DFT results

Within ωB97M-V//r2SCAN+rVV10, the reaction O-H* + Co(iPr-amd)2 → O-Co(iPr-amd)* + HiPr-amd (Co(iPr-amd)2 = bis(N,N'-diisopropylacetamidinato)cobalt) on methyl-functionalized amorphous SiO$_{2}$ (model of SiOCH) with 2.8 Si-CH$_{3}$/nm² and 1.4 OH/nm² (1.45 nm² of surface per supercell) (remark: not checked against measurements; one patch of a glass that a learned potential made; the slab may have a lower form) is found to have a ΔE, separated reactants → adsorbed products of -1.84 eV, a reaction energy to the fully separated products, referenced to the separated reactants of -0.47 eV and a desorption energy E$_{des}$ of the gas-phase product of 1.36 eV.
The reaction [C4H10O3Si]H* + HfCp(NMe2)3 → [C4H10O3Si]Hf(C5H5)(NMe2)2* + HNMe2 (HfCp(NMe2)3 = (cyclopentadienyl)tris(dimethylamido)hafnium) at a full inhibitor layer of butyltrihydroxysilane (bound by Si(nBu)(OH)3 → SiC4H11O3* + ½ H2; 5.1 per nm²), less one molecule per cell, on clean ruthenium (0001) surface (1.57 nm² of surface per supercell) was studied in optB88-vdW//r2SCAN+rVV10 (remark: not checked against measurements; a product has no bond to the surface, and might desorb; the reference layer relaxed to a lower form), where its ΔE, separated reactants → adsorbed products equals -0.23 eV.